Computed values

[rev-vdW-DF2] WOF₄* → WOF₃* + F* on Si-terminated tetragonal WSi₂(112) with 14.5 F/nm² preadsorbed, 1.24 nm² surface supercell (remark: the layer has a lower arrangement that the search missed; the surface itself rearranges; the layer rearranges into a higher form than its reference, and a lower one may exist; may include a further rebuilding of the surface): dTS(W-F), breaking bond = 2.04 angstrom, rigid-slab imaginary frequency at the first-order saddle point, given as a positive number = 38 cm^-1, Q_ads^TS (Bader, net) = -0.24 e, E_ZPE(TS) − E_ZPE(IS) = -0.02 eV